compound	space group	theory	result
Sr2MgIn3Ga4	P-4m2	DFT (r2SCAN)	electrons per atom (filled shells, In 5s) 1.1; band centre from the Fermi level (filled shells, In 5s) -6.26 eV; electrons per atom (filled shells, In 5p) 2.4; band centre from the Fermi level (filled shells, In 5p) -3.24 eV; electrons per atom (filled shells, Ga 4s) 1.2; band centre from the Fermi level (filled shells, Ga 4s) -6.32 eV
MoCaO3	P2_1/c	r2SCAN+U	electrons per atom (filled shells, Mo 4d) 3.8; band centre from the valence band top (filled shells, Mo 4d) -4.07 eV; electrons per atom (filled shells, O 2p) 5.1; band centre from the valence band top (filled shells, O 2p) -4.00 eV
Ba4Ge2O	P2_1/m	DFT (r2SCAN)	electrons per atom (filled shells, Ba 5p) 5.9; band centre from the Fermi level (filled shells, Ba 5p) -14.21 eV; electrons per atom (filled shells, Ge 4s) 1.7; band centre from the Fermi level (filled shells, Ge 4s) -7.68 eV; electrons per atom (filled shells, Ge 4p) 3.8; band centre from the Fermi level (filled shells, Ge 4p) -1.45 eV
Fe2MgY2	P4/mbm	DFT (r2SCAN)	electrons per atom (filled shells, Y 4d) 2.4; band centre from the Fermi level (filled shells, Y 4d) -1.72 eV; electrons per atom (filled shells, Fe 3d) 6.8; band centre from the Fermi level (filled shells, Fe 3d) -2.43 eV